{"formula": "NiSi3P4", "sg": "I-42m", "xc": "a fit to the RPA's screening (on r²SCAN's bands)", "reciprocal screening length [Å⁻¹]": 1.29}
{"formula": "CuZn2AlS4", "sg": "I-42m", "xc": "a fit to the RPA's screening (on r²SCAN's bands)", "reciprocal screening length [Å⁻¹]": 1.28}
{"formula": "Hf3SiO8", "sg": "P-43m, #215", "xc": "a fit to the RPA's screening (on r²SCAN's bands)", "reciprocal screening length [Å⁻¹]": 1.52}
{"formula": "Ga4SnO8", "sg": "C2/m", "xc": "a fit to the RPA's screening (on r²SCAN's bands)", "reciprocal screening length [Å⁻¹]": 1.41}
{"formula": "LaHfF7", "sg": "P2_1, #4", "xc": "a fit to the RPA's screening (on r²SCAN's bands)", "reciprocal screening length [Å⁻¹]": 1.35}
{"formula": "ordered AgTe0.5S1.5", "sg": "Cc, #9", "xc": "a fit to the RPA's screening (on r²SCAN's bands)", "reciprocal screening length [Å⁻¹]": 1.27}
{"formula": "Sc3Al5O12", "sg": "Ia-3d, #230", "xc": "a fit to the RPA's screening (on r²SCAN's bands)", "reciprocal screening length [Å⁻¹]": 1.43}
{"formula": "AsSe2", "sg": "C2, #5", "xc": "a fit to the RPA's screening (on r²SCAN's bands)", "reciprocal screening length [Å⁻¹]": 1.19}
{"formula": "La2S3", "sg": "Pnma", "xc": "a fit to the RPA's screening (on r²SCAN's bands)", "reciprocal screening length [Å⁻¹]": 1.31}
{"formula": "clinoenstatite-type magnesium metagermanate", "xc": "a fit to the RPA's screening (on r²SCAN's bands)", "reciprocal screening length [Å⁻¹]": 1.42}
{"formula": "In7Te10", "sg": "R32, #155", "xc": "a fit to the RPA's screening (on r²SCAN's bands)", "reciprocal screening length [Å⁻¹]": 1.12}
{"formula": "Rh3InSnSe2", "sg": "R-3m", "xc": "a fit to the RPA's screening (on r²SCAN's bands)", "reciprocal screening length [Å⁻¹]": 1.38}
{"formula": "calcium hydroxide-II", "xc": "a fit to the RPA's screening (on r²SCAN's bands)", "reciprocal screening length [Å⁻¹]": 1.42}
{"formula": "Ba2TaN3", "sg": "C2/c, #15", "xc": "a fit to the RPA's screening (on r²SCAN's bands)", "reciprocal screening length [Å⁻¹]": 1.30}
{"formula": "InSbS4", "sg": "I-4, #82", "xc": "a fit to the RPA's screening (on r²SCAN's bands)", "reciprocal screening length [Å⁻¹]": 1.20}
{"formula": "Cs2AgTaSe4", "sg": "Fddd, #70", "xc": "a fit to the RPA's screening (on r²SCAN's bands)", "reciprocal screening length [Å⁻¹]": 1.16}